Compound  Space group  Method  Formation energy from the elements [eV/atom]
ordered LaI$_{0.5}$Cl$_{2.5}$  Cm  r2SCAN+rVV10  -2.53
Pd$_{3}$Pt$_{2}$  I4/mmm  DFT-r2SCAN  -0.03
cadmium carbodiimide  I-42d  r2SCAN+rVV10  0.03
K$_{3}$Mn$_{2}$O$_{8}$  R-3m  r2SCAN+U  -1.55